{"formula": "In6 Mo1 O12", "sg": "R-3", "xc": "PET-OMat-S (machine-learned potential)", "remark": "without LO-TO splitting", "top zone-centre optical mode [1/cm]": 740}
{"formula": "Ag1 La1 Pt4", "sg": "F-43m", "xc": "r²SCAN", "formation enthalpy [eV/atom]": -0.8}
{"formula": "Co1 Pd1 Ti6", "sg": "I4/mmm", "xc": "EAM (force field)", "remark": "without LO-TO splitting", "top zone-centre optical mode [1/cm]": 274}
{"formula": "cadmium indate", "sg": "R3m", "xc": "GGA-PBEsol", "formation enthalpy [eV/atom]": -1.5}